Q: What does DFT-HSE06 give for near-interfacial V_O defect with one N atom added, a-HfO₂ on a-In₃GaZn₂O₈ (0.5 Å into the amorphous In3GaZn2O8 from interface 1) (remark: one site in one model; a metastable level; the glass itself may hold the carrier; this method missed its lab check)?
A: The transition level above valence band of amorphous In3GaZn2O8 (+1/0) is 1.28 eV.

Task: estimate the DFT-r2SCAN result for V_O near the a-Al₂O₃/a-In₃GaZn₂O₈ interface (2.3 Å into the amorphous In3GaZn2O8 from interface 1, at a site bonded to 2 Ga + 1 Zn) (remark: one site in one model; one charge is only metastable; the glass itself may hold the carrier; includes a wider rearrangement of the stack; not converged with the cell's size; a lower structure may be missing; the same calculation in HSE06 missed its lab check).
Answer: transition level above valence band of amorphous In3GaZn2O8 (+2/0) 1.90 eV